Calculated properties

- first intermediate in the cleavage of the In–Sb bond of the InSb cluster model InCl2(H2O)-SbH2 by HBr in aqueous solution, 3 further explicit waters, etchant at 1 mol/L, its parts already together, a path on which the metal first binds the new group; at this point: with the bond whole and a new group other than water on the metal: ωB97M-V/SMD//B3LYP-D4 In–Sb(leaving group) Wiberg bond index 0.97, q_IAO(central In) 0.77 e, partial charge on the leaving antimony from intrinsic atomic orbital analysis 0.16 e, In-Br WBO (newly formed bond) 0.72